DFT results

At the DFT (r2SCAN) level, tetragonal ordered Mg0.25Cd0.5Hg0.25Se in I-42m ((001) biaxial strain, ε = -2.4%) shows a lowest q = 0 optical phonon frequency ν_opt (minus sign if imaginary) of 31.14 cm-1.